Simulation summary

orthorhombic Ga5 Sc3 [Cmcm] by r2SCAN => mean Bader effective charge QB of Sc 1.46 e, mean Bader effective charge QB of Ga -0.88 e